Pb2Hf2P3Cl3 (P-6m2)
functional: PET-MAD-S 1.6 (machine-learned potential)
remark: without LO-TO splitting
highest-frequency Γ mode without LO–TO splitting: 321 1/cm

CaI2, sheet
functional: GGA-PBE
remark: without LO-TO splitting
highest-frequency Γ mode without LO–TO splitting: 224 1/cm

Ga2Al2As3Sb (Pm)
functional: GGA-PBEsol
remark: without LO-TO splitting
highest-frequency Γ mode without LO–TO splitting: 360 1/cm

InScAl2O6 (Imm2)
functional: SevenNet-l3i5 (machine-learned potential)
remark: without LO-TO splitting
highest-frequency Γ mode without LO–TO splitting: 712 1/cm

WSSe, sheet
functional: Stillinger-Weber (force field)
remark: without LO-TO splitting
highest-frequency Γ mode without LO–TO splitting: 461 1/cm

Mn2Ni4PbGa (No. 166)
functional: MACE-MPA-0 (machine-learned potential)
remark: without LO-TO splitting
highest-frequency Γ mode without LO–TO splitting: 238 1/cm

Ga3PBiSb (No. 44)
functional: PET-OMat-S (machine-learned potential)
remark: without LO-TO splitting
highest-frequency Γ mode without LO–TO splitting: 290 1/cm

InGaBAs3 (No. 156)
functional: PET-OMAD-S (machine-learned potential)
remark: without LO-TO splitting
highest-frequency Γ mode without LO–TO splitting: 607 1/cm

LaLuAl2O6 (No. 121)
functional: GGA-PBE
remark: without LO-TO splitting
highest-frequency Γ mode without LO–TO splitting: 742 1/cm

trigonal Mg3Sb2, under biaxial strain of -1% in the (10-10) plane
functional: SevenNet-0+D3(BJ) (machine-learned potential)
remark: without LO-TO splitting
highest-frequency Γ mode without LO–TO splitting: 225 1/cm

PtSe2, sheet
functional: PET-MAD-S 1.6 (machine-learned potential)
remark: without LO-TO splitting
highest-frequency Γ mode without LO–TO splitting: 221 1/cm

Sr3PbTi2O9 (No. 123)
functional: SevenNet-l3i5 (machine-learned potential)
remark: without LO-TO splitting
highest-frequency Γ mode without LO–TO splitting: 727 1/cm